First-principles data

crystal  symmetry  system  functional  remark  result
CaSnO3  R-3  Sc substituting for Sn, 12.5% Sc  r2SCAN meta-GGA  -  total magnetization of the cell 1 μ_B; maximum spin magnetic moment on a single atom 0.160 μ_B
BaCa2Au2  #139  (100) slab, 4.8 Å thin film  HSE06 hybrid DFT  doubtful: it includes the strain energy of another functional's geometry  E_surf 0.4 J/m2